[r²SCAN] hexagonal NdRhSb in P-62m (remark: 4f moments left out): net magnetization = 0.00 μ_B/atom
[GGA-PBE] monoclinic RuO(PO4) in C2/c: net magnetization = 0.00 μ_B/atom
[r²SCAN+U] tetragonal MnRu2O6 in P42/mnm: net magnetization = 0.00 μ_B/atom
[r²SCAN+U] Rb3Co2O5 in Cmc21: net magnetization = 0.10 μ_B/atom
[r²SCAN+U+rVV10] trigonal AgMnSbBr6 in P312 (remark: the magnetic order is undecided): net magnetization = 0.00 μ_B/atom
[r²SCAN] Tb2Ir2CuBe in C2/m (remark: 4f moments left out): net magnetization = 0.00 μ_B/atom
[r²SCANh] tetragonal AcO(N3) in I4/mmm: net magnetization = 0.00 μ_B/atom
[r²SCAN] tetragonal Ca3HgTl in P42/mnm: net magnetization = 0.00 μ_B/atom